[r2SCAN on r2SCAN+rVV10 geometries] bare amorphous InGaZnO4, C atom (in C5HF6O2; bonded to 3 F and C; one of 2 alike) of reacted hexafluoroacetylacetone (enol) (split into C5HF6O2 (on In and Zn) and H (on O)), coverage 0.86 per nm² (remark: one small patch, and a learned potential made the glass; other products may be lower): Bader charge of C (ground state) = 1.87 e, range of the initial-state C 1s shifts over the like atoms (highest less lowest) = 0.26 eV
[rev-vdW-DF2//r2SCAN+rVV10] otherwise H-saturated Si(110), reaction GeCl4(g) → GeCl3* + Cl* (dissociative adsorption) at two bonded surface atoms (bare Si and bare Si), cell cross-section 1.25 nm² parallel to the surface (remark: not checked against measurements): adsorption energy before reaction (negative if bound) = -0.39 eV, reaction energy (from the separated reactants to the product) = -2.83 eV
[rev-vdW-DF2] CH3N(CH3)CH2CHN(CH3)CH3 adsorbate on a Ni/Si-terminated NiSi(010) slab (bulk axes b < a < c): shortest bond from adsorbate N to surface Si = 2.12 Å, shortest bond from adsorbate C to surface Si = 1.99 Å, longest C-N bond length within the adsorbate = 1.54 Å, C-C bond length within the adsorbate = 1.53 Å
[hybrid DFT (HSE06)] alpha-quartz SiO2 [#154], O–O complex (O_i–O_i), charge +1, spin 1/2, about C2 symmetry, nucleus: Si with 4 O at 1.59 to 1.64 Å, 2.82 Å from the atom with the most spin, mean of 2 alike: net spin on the atom (in its Voronoi cell) = 0.002 electrons, net p spin on the atom (in its PAW sphere) = 0.001 electrons, net d spin on the atom (in its PAW sphere) = 0.001 electrons
[PBE0-D4//rev-vdW-DF2] sublimation Ga2(hmds)2(C7H17N2)2H2(s) → Ga2(hmds)2(C7H17N2)2H2(g) (C7H17N2 has SMILES CN(C)CC(C)(C)C[NH-]), molecular solid, space group: P21/c, formula units per primitive cell: 2 (remark: the same calculation in rev-vdW-DF2 missed its lab check on differences between like compounds): static sublimation energy (no vibrations) = 153.5 kJ/mol, sublimation enthalpy at 298 K (estimated as the static energy minus 2RT) = 148.5 kJ/mol, D4 dispersion part of the static sublimation energy = 182.9 kJ/mol
[HSE06 on r2SCAN geometries] amorphous 1:1:2 indium-gallium-zinc oxide, O atom (bonded to 1 In and 2 Zn; 3.20 Å from the defect) at interstitial H (charge -1; as a hydroxyl; nearest metals Zn at 2.3 Å, In at 2.5 Å, In at 2.8 Å, Zn at 2.8 Å and Ga at 3.1 Å) (remark: such values missed their lab check; a learned potential made the glass; it may ionize in a larger cell; metals trap two of the electrons, and in HSE06 such forms are almost never as stable as charge +1; includes a lasting rearrangement of the glass): quadrupole coupling C_Q of ¹⁷O = 3.04 MHz
[transition-state theory on optB88-vdW//r2SCAN+rVV10] pristine Mo(110), reaction [C4H9S]* + MoO2(acac)2 → acac* + [C4H9S]MoO2(acac) (MoO2(acac)2 = bis(acetylacetonato)dioxomolybdenum) at a full inhibitor layer of butanethiol (bound by BuSH → C4H9S* + ½ H2; 5.9 per nm²), 1.54 nm² supercell, gas pressure 10 Pa (remark: not checked against measurements; a structure isn't fully relaxed; from a constrained structure, not a true saddle; its electronic state is in doubt; the final products' energy is unknown; with estimated vibrations): log10 of the net rate per site in s⁻¹, ignoring competing reactions (150 °C) = -78.9, log10 of the net rate per site in s⁻¹, ignoring competing reactions (250 °C) = -64.9, log10 of the net rate per site in s⁻¹, ignoring competing reactions (350 °C) = -55.3
[HSE06 on r2SCAN geometries] amorphous 2:3:1 indium-gallium-zinc oxide, O atom (bonded to 3 In at 2.09 to 2.16 Å), undefected host, quenched structure no. 1 (remark: such values missed their lab check; a learned potential made the glass): quadrupole coupling C_Q of ¹⁷O = 3.93 MHz
[optB88-vdW//rev-vdW-DF2] CHCHCC on the mixed aluminum/rhodium-terminated RhAl (110) surface (remark: the same calculation in rev-vdW-DF2 missed its lab check): formation energy (against CH4(g) and H2(g)) = 5.93 eV
[r2SCAN+rVV10 on rescaled r2SCAN geometries] TiSi2 [#70], N interstitial (N_i), NH3/H2 atmosphere at 1 bar per gas, in the absence of compound formation (remark: not checked against measurements): log10 of the solubility in N atoms per host atom (100 °C) = -14.6, log10 of the solubility in N atoms per host atom (400 °C) = -7.6, log10 of the solubility in N atoms per host atom (800 °C) = -4.2
[HSE06 on r2SCAN geometries] amorphous 1:3:6 indium-gallium-zinc oxide, O atom (bonded to 1 In, 1 Ga and 1 Zn; 3.46 Å from the defect) at an O vacancy holding two H (charge 0; as two H on metals; the missing O was bonded to 1 In, 1 Ga and 1 Zn; nearest metals Ga at 2.2 Å, Zn at 2.2 Å, In at 2.3 Å, Zn at 3.3 Å and Zn at 3.5 Å) (remark: such values missed their lab check; a learned potential made the glass): quadrupole coupling C_Q of ¹⁷O = 5.56 MHz
[PBEsol on rescaled r2SCAN geometries] excess carbon atom in a-TaN, in one cell, at the most stable site, with nearby atoms Ta 2.15, Ta 2.17, Ta 2.18, Ta 2.20, Ta 2.22, Ta 2.35 Å away, without zero-point energy (remark: not checked against measurements; a learned potential made the glass): solution energy at the most stable site (per atom, from diamond) = -0.63 eV
[rev-vdW-DF2] Al(CH3)3 adsorbed on Ru-precovered (22.3 nm⁻²) Al-terminated RuAl(100), 1.07 nm² of surface per periodic cell (remark: this method missed its lab check on clean surfaces; the program warned about an electronic state; an adsorbed state may be short-lived; it may split as it lands; the layer is metastable): adsorption energy (negative if bound) = -3.68 eV, change in adsorption energy from the clean surface (positive if weaker) = -2.19 eV
[rev-vdW-DF2] cyclo[C(CH2CH3)CH2CH2CH2CH]_ads → cyclo[C(CH2CH3)CH2CH2CHCH]_ads + H_ads at the iridium (211) surface: C-H distance in the transition state (breaking bond) = 1.45 Å, magnitude of the transition state's imaginary frequency (rigid slab) = 718 cm-1, net Bader charge on the adsorbate in the transition state = 0.03 e, zero-point correction to the forward barrier = -0.12 eV
[ωB97M(2) with measured sublimation enthalpies] reaction Ru(CH2CHCHCH2)(PhEt)(g) + 8 H2O(g) → Ru(s) + PhEt(g) + 4 CO2(g) + 11 H2(g), PhEt: ethylbenzene (remark: the same calculation in ωB97M-V missed its lab check): reaction enthalpy at 298 K = 2.31 eV
[DFT (r2SCAN)] Σ73 (11 -3 4)[11-2] symmetric tilt grain boundary in bcc Ta (remark: not checked against measurements; a lower structure may exist; may depend on the cell's size): work of separation = 4.47 J/m²